DFT results

PBEsol run on O/Ru(0001) at θ = 1/4 ML, hcp hollow sites, (2×2), band of the Hf-O stretch of O bonded to Hf and two Ru (one mode per cell) at the reacting site after the step HfCl4 → HfCl3* + Cl*, 1.0 nm² per periodic cell (remark: such values missed their lab check in r2SCAN+rVV10; the product may have lower forms) finished: harmonic vibrational frequency = 558 cm-1